Fe2MnAl(112) slab [I4/mmm, No. 139] by DFT-r2SCAN → H adsorption energy (r2SCAN) -0.90 eV, S adsorption energy (r2SCAN) -2.25 eV, r2SCAN adsorption energy of H relative to that of S 1.35 eV